| Crystal | Symmetry | Method | Remark | Average volume per atom [Å^3/atom] |
|---|---|---|---|---|
| ZnCd4S4Se | #1 | r²SCAN | - | 25 |
| TaV3CrRh | Pm | PET-OMat-S (machine-learned potential) | - | 14 |
| SrSbO3 | #12 | GGA-PBEsol | - | 14 |
| Sr-Pd-Ga compound SrPd2Ga | #59 | GGA-PBEsol | - | 21 |
| Pd6Te5S | #155 | HSE | - | 21 |
| Ti-Mo-W-Rh compound Ti3MoWRh | #139 | SG4 | - | 15 |
| La-Ag-Sn compound LaAg2Sn | #194 | MACE-MPA-0 (machine-learned potential) | - | 24 |
| L21 MnRh2Al | - | GGA-PBEsol | - | 13 |
| ScAlSe3 (scandium aluminum selenide) | #36 | rev-vdW-DF2 | - | 24 |
| Sr2TaNbO7 | Amm2 | GGA-PBEsol | - | 14 |
| Mg2NiS2O2 | #65 | PET-OMat-S (machine-learned potential) | - | 14 |
| Rb2VCl3F | #71 | HSE | not the ground state | 26 |